{"compound": "amorphous phase of InGaZnO₄ (3 K/ps quench)", "system": "O atom (bonded to 1 In and 2 Ga; 2.85 Å from the defect) at an O vacancy (charge 0; the missing O was bonded to 2 In, 1 Ga and 1 Zn; nearest metals Zn at 1.5 Å, In at 1.9 Å, Ga at 2.1 Å, In at 3.0 Å and Ga at 3.6 Å)", "method": "r2SCAN", "remark": "such values missed their lab check; a learned potential made the glass; includes a lasting rearrangement of the glass", "¹⁷O quadrupolar coupling constant C_Q [MHz]": 4.31, "electric-field-gradient (EFG) asymmetry η": 0.32}
{"compound": "fluorine transfer from adsorbed SiHF to the Si-terminated (10-11) surface of hexagonal MoSi₂ to form adsorbed SiH", "method": "rev-vdW-DF2", "d_TS(F-Si), breaking bond [Å]": 1.86, "ν_imag of the transition state (magnitude, slab frozen) [1/cm]": 126, "net charge on the adsorbate at the saddle point (Bader partitioning) [e]": -0.42, "ZPE difference between transition state and initial state [eV]": -0.02}
{"compound": "gaseous CClBr", "system": "name: bromochloromethylene", "method": "CCSD(T)//ωB97X-D3(BJ)", "remark": "not checked against measurements", "vertical electron affinity (VEA) [eV]": 1.35, "adiabatic electron affinity E_ea [eV]": 1.75, "VDE of the anion [eV]": 2.03}
{"compound": "a 3-layer stack of MoSi2N4 in AbBcBbA BaAcAaB AbBcBbA stacking", "system": "sites lettered from the bottom, anions in capitals", "method": "HSE06 on r2SCAN+rVV10 geometries", "remark": "not checked against measurements", "layer 2 character of the conduction-band minimum (bottom layer = 1) [%]": 33, "layer 3 character of the conduction-band minimum (bottom layer = 1) [%]": 33}
{"compound": "dissociation of gaseous RuCl(CO) into RuCl and CO", "method": "B2GP-PLYP-D3(BJ)//ωB97X-D3(BJ)", "remark": "not checked against measurements; a ground state's spin is unsure", "BDE(0 K) [eV]": 1.95}
{"compound": "2×1-reconstructed (100) face of germanium with each row consisting of identically oriented OH–Ge–Ge–H dimers", "system": "band of the Ge-O stretch of O bonded to Ge and Hf (mixed with the Hf-O stretch of O bonded to Ge and Hf; motion of the slab's own bonds; the lower in wavenumber of 2 such; one mode per cell) at the reacting site after the step O-H* + Hf(NMe2)4 → O-Hf(NMe2)3* + HNMe2, 1.3 nm² cell", "method": "PBEsol", "remark": "the product may have lower forms", "harmonic wavenumber [1/cm]": 319}
{"compound": "gaseous VOBr2⁻", "system": "triplet, anion of: dibromooxovanadium", "method": "B2GP-PLYP-D3(BJ)//ωB97X-D3(BJ)", "remark": "the singlet is spin-contaminated, so the true gap is probably about twice this", "singlet–triplet electronic energy gap (E_S − E_T) [eV]": 0.35}
{"compound": "NH₂-terminated α-cristobalite SiO₂(101) (4.9 NH₂/nm²)", "system": "band of the Si-N stretch of NH2 bonded to Si (mixed with the motion of the slab's own bonds; rock of NH2 bonded to Si; 2 modes per cell) at the reacting site before the step N-H* + HfCl4 → N-HfCl3* + HCl, 1.6 nm² cell", "method": "PBEsol", "remark": "such values missed their lab check in r2SCAN+rVV10; one of several forms of this termination", "harmonic freq. (intensity-weighted avg.) [1/cm]": 873}
{"compound": "F⁻-assisted hydrolysis of the Si–O bond in Si(OSiH₃)₂(OH)-OSiH₃ (SiO₂ cluster model) in aqueous solution", "system": "3 further explicit waters, etchant at 1 mol/L, associative path", "method": "LC-ωPBE-D3(BJ)/SMD//B3LYP-D4", "remark": "this method missed its lab check", "free energy of the Si–O bond-breaking transition state TS4 relative to the isolated reactants at 25 °C [kJ mol⁻¹]": 72.8, "Gibbs free energy of the product complex relative to the separated reactants at 25 °C [kJ mol⁻¹]": 25.0}
{"compound": "otherwise H-covered Si(001)-2×1, with its top three layers of Ge", "system": "reaction Cl* + H* → HCl(g) (recombinative desorption) at neighbouring atoms of two dimers in one row (Ge-Cl and Ge-H), 2.36 nm² cell", "method": "RPBE//r2SCAN+rVV10", "remark": "r2SCAN+rVV10 missed its lab check on barriers; the saddle may be that of another motion", "activation energy [eV]": 1.60, "reverse activation barrier measured from the adsorbed final state [eV]": 0.16, "overall reaction barrier, maximum energy rise from any state to a subsequent state, including product desorption [eV]": 1.63}
{"compound": "a 2-atom Ir cluster on bare β-Mo2N(001)", "system": "unreacted with the surface", "method": "r2SCAN+rVV10", "remark": "this method missed its lab check; rests on an intact structure that is metastable against reacting with the surface; the slab's magnetism may be an artefact", "energy of the heaped or upright form less the flat-lying form [eV]": 1.73}
{"compound": "PH₃/NH-terminated TiN(111), NH filling the next N layer", "system": "coverage 1.08 per nm², intact", "method": "rev-vdW-DF2", "remark": "not checked against measurements; an idealized termination", "electronic adsorption energy ΔE_ads, exothermic negative [eV]": -0.20}